Computed values

The reaction C8H11O3Si* + H2 → C8H12O3Si + H* at a full inhibitor layer of trimethoxy(phenyl)silane (bound by SiPh(OMe)3 + H* → SiC8H11O2* + CH4O; 1.8 per nm²) on OH-terminated amorphous Al2O3 (7.2 OH nm⁻²) (surface cell area 1.11 nm², p = 10 Pa) was studied in transition-state theory on ωB97M-V//r2SCAN+rVV10 (remark: r2SCAN+rVV10 missed its lab check on layers' densities and losses; crowded by its periodic images; one patch of a glass that a learned potential made; the slab has a lower form; with estimated vibrations), where its kB T² d ln k/dT for the reaction from the adsorbed state at 250 °C equals 1.86 eV, its log10(k/s⁻¹) from the adsorbed state at 250 °C equals -7.3 and its log10 of the reaction probability at 250 °C equals -25.1.
The reaction O-H* + HfCl4 → O-HfCl3* + HCl at a full inhibitor layer of trimethoxy(propyl)silane (bound by Si(nPr)(OMe)3 + H* → SiC5H13O2* + CH4O; 2.0 per nm²) on amorphous WO3, OH coverage 4.1 nm⁻² (native WOx model) (surface cell area 1.46 nm², p = 10 Pa) was studied in transition-state theory on optB88-vdW//r2SCAN+rVV10 (remark: not checked against measurements; a higher saddle may lie on the way; an unconfirmed saddle; one patch of a glass that a learned potential made; with estimated vibrations), where its kB T² d ln k/dT for the reaction from the adsorbed state at 250 °C equals 1.32 eV, its log10(k/s⁻¹) from the adsorbed state at 250 °C equals 0.4, its log10(k_−1/s⁻¹) for the reverse step at 250 °C equals 4.5 and its log10 of the reaction probability at 250 °C equals -8.3.
Within transition-state theory on r2SCAN+rVV10, the reaction SiH3(NSi2H6) → SiH3* + NSi2H6* at a full inhibitor layer of aniline (bound by aniline → C6H6N* + ½ H2; 4.5 per nm²), less one molecule per cell, on bare TiN(100) (1.78 nm² cell, gas at 10 Pa) (remark: not checked against measurements; from a constrained structure, not a true saddle; the top may be a constrained point on the way into the layer; with estimated vibrations) is found to have a kB T² d ln k/dT for the reaction from the adsorbed state at 250 °C of 0.87 eV, a log10(ν / s⁻¹) of the reaction out of the adsorbed state at 250 °C of 16.0, a log10(k/s⁻¹) from the adsorbed state at 250 °C of 7.7, a log10(k_−1/s⁻¹) for the reverse step at 250 °C of 11.7 and a log10 of the site-normalised forward rate (s⁻¹) at 250 °C, reverse step neglected of 3.7.
Within transition-state theory on optB88-vdW//r2SCAN+rVV10, the reaction [C4H11O3Si]H* + HfCp(NMe2)3 → [C4H11O3Si]Hf(C5H5)(NMe2)2* + HNMe2 (HfCp(NMe2)3 = (cyclopentadienyl)tris(dimethylamido)hafnium) at a full inhibitor layer of butyltrihydroxysilane (bound by Si(nBu)(OH)3 → SiC4H11O3* + ½ H2; 5.4 per nm²), less one molecule per cell, on bare Cu(111) (1.48 nm² cell, gas at 10 Pa) (remark: not checked against measurements; from a constrained structure, not a true saddle; the reference layer relaxed to a lower form; with estimated vibrations) is found to have a kB T² d ln k/dT for the reaction from the adsorbed state at 250 °C of 2.49 eV, a log10(k/s⁻¹) from the adsorbed state at 250 °C of -11.2 and a log10 of the reaction probability at 250 °C of -24.0.
Within transition-state theory on rev-vdW-DF2//r2SCAN+rVV10, the reaction Cl* + Hf(NEtMe)4 → NEtMe* + HfCl(NEtMe)3 (Hf(NEtMe)4 = tetrakis(ethylmethylamido)hafnium) on Si(100)-(2×1):Cl with one Cl per dimer atom (surface cell area 1.18 nm², p = 10 Pa) (remark: this method missed its lab check on sticking probabilities; a lower path may exist; an electron probably moves on adsorption; crowded by its periodic images) is found to have a kB T² d ln k/dT for the reaction from the adsorbed state at 250 °C of 1.36 eV and a log10(k/s⁻¹) from the adsorbed state at 250 °C of -2.7.
Within transition-state theory on r2SCAN+rVV10, the reaction O-H* + MoCl5 → O-MoCl4* + HCl on Si0.5Ge0.5(100), with OH on each dimer's Si and H on its Ge, on alternate sides of the row (1.22 nm² cell, gas at 10 Pa) (remark: this method missed its lab check on sticking probabilities; one random arrangement of the alloy) is found to have a kB T² d ln k/dT for the reaction from the adsorbed state at 250 °C of 0.55 eV, a log10(ν / s⁻¹) of the reaction out of the adsorbed state at 250 °C of 12.3, a log10(k/s⁻¹) from the adsorbed state at 250 °C of 7.0, a log10(k_−1/s⁻¹) for the reverse step at 250 °C of 10.6 and a log10 of the reaction probability at 250 °C of 0.0.
The reaction HfCl4 → HfCl3* + Cl* at a full inhibitor layer of butyl(dimethylamino)dimethylsilane (bound by SiMe2(nBu)(NMe2) + H* → SiC6H15* + C2H7N; 2.5 per nm²) on amorphous HfO2 with 6.7 OH per nm² (1.19 nm² cell, gas at 10 Pa) was studied in transition-state theory on optB88-vdW//r2SCAN+rVV10 (remark: not checked against measurements; from a constrained structure, not a true saddle; one patch of a glass that a learned potential made; the top may be a constrained point on the way into the layer; the top of the way in, as none of the reaction's own was located; with estimated vibrations), where its kB T² d ln k/dT for the reaction from the adsorbed state at 250 °C equals 1.53 eV, its log10(k/s⁻¹) from the adsorbed state at 250 °C equals -3.9 and its log10 of the reaction probability at 250 °C equals -14.7.
Within transition-state theory on HSE06-D3(BJ)//r2SCAN+rVV10, the reaction O-H* + MoO2Cl2 → O-MoO2Cl* + HCl at a full inhibitor layer of phenol (bound by phenol + OH* → C6H5O* + H2O; 4.1 per nm²), less one molecule per cell, on OH-terminated amorphous SiO2 (4.1 OH nm⁻²) (surface cell area 1.45 nm², p = 10 Pa) (remark: not checked against measurements; one patch of a glass that a learned potential made; the slab has a lower form; with estimated vibrations) is found to have a kB T² d ln k/dT for the reaction from the adsorbed state at 400 °C of 1.54 eV, a log10(k/s⁻¹) from the adsorbed state at 400 °C of 0.2, a log10(k_−1/s⁻¹) for the reverse step at 400 °C of 11.6 and a log10 of the reaction probability at 400 °C of -12.4.
The reaction Hf(OiPr)4 → C12H27HfO4* + H* (by C-H scission; Hf(OiPr)4 = tetraisopropoxohafnium) at a full inhibitor layer of (dimethylamino)trimethylsilane (bound by SiMe3(NMe2) → SiC5H14N* + ½ H2; 1.9 per nm²) on bare Ru(0001) (1.57 nm² cell, gas at 10 Pa) was studied in transition-state theory on r2SCAN+rVV10 (remark: not checked against measurements; an unconfirmed saddle; the inhibitors move aside, over an unknown barrier; with estimated vibrations), where its kB T² d ln k/dT for the reaction from the adsorbed state at 250 °C equals 0.60 eV and its log10(k/s⁻¹) from the adsorbed state at 250 °C equals 5.6.
Within transition-state theory on r2SCAN+rVV10, the reaction Ru(tmm)(CO)3 → C7H5O3Ru* + H* (by C-H scission; Ru(tmm)(CO)3 = tricarbonyl(trimethylenemethane)ruthenium) at a full inhibitor layer of (dimethylamino)trimethylsilane (bound by SiMe3(NMe2) → SiC5H14N* + ½ H2; 2.0 per nm²), less one molecule per cell, on bare rhodium(111) (surface cell area 0.99 nm², p = 10 Pa) (remark: not checked against measurements; crowded by its periodic images; r2SCAN+rVV10's magnetism here may be an artefact; with estimated vibrations) is found to have a kB T² d ln k/dT for the reaction from the adsorbed state at 250 °C of 0.56 eV, a log10(ν / s⁻¹) of the reaction out of the adsorbed state at 250 °C of 13.1 and a log10(k/s⁻¹) from the adsorbed state at 250 °C of 7.7.
The reaction ZrCp(NMe2)3 → C11H22N3Zr* + H* (by C-H scission; ZrCp(NMe2)3 = (cyclopentadienyl)tris(dimethylamido)zirconium) at a full inhibitor layer of (dimethylamino)trimethylsilane (bound by SiMe3(NMe2) → SiC5H14N* + ½ H2; 2.0 per nm²) on bare tungsten(110) (surface cell area 1.48 nm², p = 10 Pa) was studied in transition-state theory on optB88-vdW//r2SCAN+rVV10 (remark: not checked against measurements; with estimated vibrations), where its kB T² d ln k/dT for the reaction from the adsorbed state at 250 °C equals 1.50 eV, its log10(k/s⁻¹) from the adsorbed state at 250 °C equals -6.5 and its log10 of the reaction probability at 250 °C equals -17.0.
The reaction N-H* + Ru(EtCp)2 → N-Ru(EtCp)* + EtCpH (Ru(EtCp)2 = bis(ethylcyclopentadienyl)ruthenium) at a full inhibitor layer of (3-aminopropyl)triethoxysilane (bound by APTES → SiC9H22NO3* + H*; 1.7 per nm²) on a-Si3N4 with 4.3 NH2/nm² and 4.3 NH/nm² (surface cell area 1.16 nm², p = 10 Pa) was studied in transition-state theory on optB88-vdW//r2SCAN+rVV10 (remark: not checked against measurements; an unconfirmed saddle; its edge-sharing tetrahedra may be unusually reactive; one patch of a glass that a learned potential made; the reference layer relaxed to a lower form; the slab has a lower form; with estimated vibrations), where its kB T² d ln k/dT for the reaction from the adsorbed state at 250 °C equals 2.62 eV, its log10(k/s⁻¹) from the adsorbed state at 250 °C equals -12.3, its log10(k_−1/s⁻¹) for the reverse step at 250 °C equals 10.3 and its log10 of the reaction probability at 250 °C equals -20.3.
Within transition-state theory on HSE06-D3(BJ)//r2SCAN+rVV10, the reaction O-H* + Ru(PhEt)(Et-chd) → O-Ru(PhEt)(Et-chd·H)* (Ru(PhEt)(Et-chd) = (1-ethyl-1,4-cyclohexadiene)(ethylbenzene)ruthenium) on amorphous Si2N2O (1.7 NH2/nm², 3.4 OH/nm², 3.4 NH/nm²) (surface cell area 1.18 nm², p = 10 Pa) (remark: r2SCAN+rVV10 missed its lab check on sticking probabilities; a lower path may exist; its edge-sharing tetrahedra may be unusually reactive; one patch of a glass that a learned potential made; the slab has a lower form) is found to have a kB T² d ln k/dT for the reaction from the adsorbed state at 250 °C of 1.71 eV, a log10(k/s⁻¹) from the adsorbed state at 250 °C of -4.4, a log10(k_−1/s⁻¹) for the reverse step at 250 °C of 4.7 and a log10 of the site-normalised forward rate (s⁻¹) at 250 °C, reverse step neglected of -9.2.
The reaction C4H10O3P* + H2O → BuPO3H2 + OH* at a full inhibitor layer of butylphosphonic acid (bound by BuPO3H2 + OH* → PC4H10O3* + H2O; 3.4 per nm²) on Mo native oxide, modeled as a-MoO3 with 4.1 OH/nm² (surface cell area 1.46 nm², p = 10 Pa) was studied in transition-state theory on ωB97M-V//r2SCAN+rVV10 (remark: r2SCAN+rVV10 missed its lab check on layers' densities and losses; from a constrained structure, not a true saddle; one patch of a glass that a learned potential made; with estimated vibrations), where its kB T² d ln k/dT for the reaction from the adsorbed state at 250 °C equals 1.46 eV, its log10(k/s⁻¹) from the adsorbed state at 250 °C equals 0.2 and its log10 of the reaction probability at 250 °C equals -11.9.
The reaction MoO2Br* + H2 → MoHO2* + HBr on hydroxylated monoclinic ZrO2(-111), with 4.5 bridging OH per nm², carrying the product of O-H* + MoO2Br2 → O-MoO2Br* + HBr (surface cell area 1.33 nm², p = 10 Pa) was studied in transition-state theory on rev-vdW-DF2//r2SCAN+rVV10 (remark: not checked against measurements; the adsorbed and transition states count from slightly different forms of the surface; the reference surface relaxed to a lower form), where its kB T² d ln k/dT for the reaction from the adsorbed state at 250 °C equals 1.59 eV and its log10(k/s⁻¹) from the adsorbed state at 250 °C equals -3.9.
The reaction MoO2Br2 → MoO2Br* + Br* at a full inhibitor layer of butanethiol (bound by BuSH → C4H9S* + ½ H2; 5.9 per nm²) on bare molybdenum(110) (surface cell area 1.54 nm², p = 10 Pa) was studied in transition-state theory on rev-vdW-DF2//r2SCAN+rVV10 (remark: not checked against measurements; from a constrained structure, not a true saddle; the adsorbed precursor is ionized, so this holds only at about one per cell; the inhibitors move aside, over an unknown barrier; the top may be a constrained point on the way into the layer; with estimated vibrations), where its kB T² d ln k/dT for the reaction from the adsorbed state at 400 °C equals 2.18 eV and its log10(k/s⁻¹) from the adsorbed state at 400 °C equals -4.1.